Simulation summary

crystal & symmetry & functional & result \\
\hline
monoclinic La$_8$Sb$_3$As$_2$S$_3$ & C2/m & r²SCAN & average nearest-neighbor distance around As (CN = 6) 3.115 Å; average nearest-neighbor distance around Sb (CN = 6) 3.144 Å \\
La5As4Sb & C2/m & GGA-PBEsol & average nearest-neighbor distance around As (CN = 6) 3.069 Å \\
La2AsSe & C2/c & r²SCAN & average nearest-neighbor distance around As (CN = 6) 3.048 Å \\